Computed values

| Formula | Symmetry | Theory | Remark | Net magnetic moment [μB per atom] |
|---|---|---|---|---|
| Na₂ZnGeO₄ | Pmn2₁ | HSE06 | - | 0.00 |
| Hg₂AsO₃ | P3̄1m | r2SCAN+rVV10 | - | 0.00 |
| BaLaThAu₃Bi₄ | Cc | r2SCAN | - | 0.00 |
| YbW4C4 | I4/m | r2SCAN | - | 0.00 |
| LaMn₃ | Pm | r2SCAN | - | 0.11 |
| Ba3Cr2O8 | C2/c | r2SCAN+U | the magnetic order is undecided | 0.00 |
| CaAlAsO₄ | Ccc2 | r2SCAN | - | 0.00 |
| Ta₇Co₈AlGe₈ | F4̄3m | r2SCAN | - | 0.07 |
| Ca₂MoO₅ | C2 | HSE06 | - | 0.00 |
| Al10Si2O19 | Pm | r2SCAN | - | 0.00 |
| LiCd₂InSb₄ | Pc | r2SCAN | - | 0.00 |
| AgAlGeO₄ | I4̄ | r2SCAN+rVV10 | - | 0.00 |
| CuAu-ordered Ga₀.₅Al₀.₅As | P4̄m2 | r2SCAN+rVV10 | - | 0.00 |
| SrPd₂Al₂ | I4/mmm | PBEsol | - | 0.00 |
| Nd2Zn6Ge3 | P-62m | r2SCAN | 4f moments left out | 0.00 |
| Rh3Ga7 | Im-3m | r2SCAN | - | 0.00 |
| Ti₄SnV₂O₁₅ | C2/c | r2SCAN+U | - | 0.00 |
| beryllium dihydride | Cmce | r2SCAN | - | 0.00 |
| Sr₂Pd₃O₈ | R3̄m | HSE06 | - | 0.00 |
| Li₆Pd₅As | P2/m | r2SCAN | - | 0.00 |
| orthorhombic tungstia | Pbcn | r2SCAN+U | - | 0.00 |
| Nb₇O₁₂F₉ | R3 | r2SCAN+rVV10 | the magnetic order is undecided | 0.00 |
| Mn₃Fe₃Ge₂Te₂ | C2/m | r2SCAN | - | 0.91 |
| Rh₂SiSe₃ | Pm | r2SCAN+rVV10 | - | 0.00 |